{"compound": "wurtzite GaN", "system": "F-on-N substitution neighboring a Sc-on-Ga substitution, charge +2, Cs symmetry, local vibrational mode: the only one, mainly a stretch of Sc-F, in a phonon gap", "method": "r2SCAN", "fractional contribution of the defect's fluorine atom to the kinetic energy of the mode": 0.59, "fraction of the mode's kinetic energy on a Sc atom 2.09 Å from the defect's F atom": 0.33, "angle of the mode eigenvector to the crystallographic c axis at the defect's fluorine atom [°]": 73}